Computed values

Within PBEsol, Ge₂Ir₃PtSi₂ (#38) is found to have a formation enthalpy of -0.37 eV/atom. Within PET-MAD-S 1.6 (machine-learned potential), Au₄CaSrY₂Zn₄ (#12) is found to have a formation enthalpy of -0.67 eV/atom. AlCo₂Ta (#123) was studied in r2SCAN, where its formation enthalpy equals -0.31 eV/atom. Ge₅Si₃Zr₄ (#8) was studied in vdW-DF-cx (remark: doubtful: it includes the strain energy of another functional's geometry), where its formation enthalpy equals -0.69 eV/atom. Within OFR2, InMgYZn₂ (#119) is found to have a formation enthalpy of -0.35 eV/atom. AlAs₃GaIn (#25) was studied in PBEsol+D3(BJ) (remark: doubtful: it includes the strain energy of another functional's geometry), where its formation enthalpy equals -0.23 eV/atom. Within OFR2, Ir2In2B (Immm) (remark: doubtful: it includes the strain energy of another functional's geometry) is found to have a formation enthalpy of -0.27 eV/atom. GeSi₄Sn₃ (#35) was studied in HSE06, where its formation enthalpy equals 0.14 eV/atom. CGaTa₂ (#166) was studied in HSE06 (remark: doubtful: it includes the strain energy of another functional's geometry), where its formation enthalpy equals -0.54 eV/atom. AgTiZr₄ (#123) was studied in WC (remark: doubtful: it includes the strain energy of another functional's geometry), where its formation enthalpy equals -0.02 eV/atom. Bi₂CsNa₃Rb₂ (#166) was studied in vdW-DF3-opt2, where its formation enthalpy equals -0.38 eV/atom. AuCs₃I₂ (#139) was studied in mBEEF, where its formation enthalpy equals -1.39 eV/atom. LaZr3N4 (Pm-3m) was studied in r2SCAN, where its formation enthalpy equals -1.64 eV/atom. Within PBEsol, AsCa₂ClMg₂Se₂ (#44) is found to have a formation enthalpy of -1.48 eV/atom. Within PET-MAD-S 1.6 (machine-learned potential), Br₅Li₃Tl₂ (#12) is found to have a formation enthalpy of -1.53 eV/atom. Ir₅Mo₂Pd (#38) was studied in PET-OMAD-S (machine-learned potential), where its formation enthalpy equals -0.25 eV/atom.